[r2SCAN] Cu2HgIn2Se3S2 (space group Cm): lattice constant a = 21.25 Å, lattice constant b = 4.075 Å, lattice constant c = 5.757 Å, density = 5.927 g/cm³, mean distance to the nearest neighbour = 2.406 Å, β of the conventional cell = 105.3 °
[PBEsol] W2IrPt (space group I4/mmm): longitudinal speed of sound in a polycrystal = 5.370 km/s, transverse speed of sound in a polycrystal = 3.047 km/s, elastic Debye temperature = 410.1 K
[r2SCAN] Ga5AlAs4Sb2 (space group Pmm2), on the lattice of Ga5AlP4Sb2: mean distance to the nearest neighbour = 2.432 Å, mean distance from the As site to its 4 nearest neighbours = 2.418 Å
[PET-OMat-S (machine-learned potential)] tetragonal HfS₄Sr₂ (space group I4/mmm): shear modulus (Hill average) = 28.72 GPa, Young's modulus (Hill average) = 74.48 GPa, elastic constant C11 = 124.5 GPa, elastic constant C12 = 23.36 GPa, elastic constant C13 = 34.79 GPa, elastic constant C33 = 114.0 GPa
[r2SCAN] trigonal As₂B₅InP₄ (space group P3m1): volume = 14.6 Å³ per atom
[r²SCAN50] dreyerite (bismuth orthovanadate), +3% uniaxial strain along [001]: calculated band gap = 6.59 eV
[HSE06+D3(BJ)] triclinic F₄N₂Nb (space group P-1): lowest optical phonon at the zone centre (negative if imaginary) = 21.18 cm⁻¹
[HSE06] SrAuSF (space group P4/nmm): calculated smallest direct gap = 1.333 eV, hole mass (harmonic mean over directions) = 0.850 m_e